Calculated properties

RPBE//rev-vdW-DF2 run on CCHCCHCH(C)O* + O* → CCHCCCH(C)O* + OH* on Ru(10-15) finished: ETS − EIS, with the reactants adsorbed separately as the initial state = 1.87 eV
rev-vdW-DF2 run on reaction MoCp2Cl2* + Al* → MoCp2Cl* + AlCl* on Mo(110) (remark: this method missed its lab check; further bonds break past the saddle) finished: ETS − EIS, with the reactants adsorbed separately as the initial state = 0.11 eV
r2SCAN+rVV10//rev-vdW-DF2 run on step from cyclo[CCCH2CHCCHCHCH2]* and O* (initial state) to cyclo[CCCH2CHCCCHCH2]* and OH* (final state) on the Rh(211) facet (remark: the same calculation in rev-vdW-DF2 missed its lab check; the slab's lower magnetic state isn't used) finished: ETS − EIS, with the reactants adsorbed separately as the initial state = 1.26 eV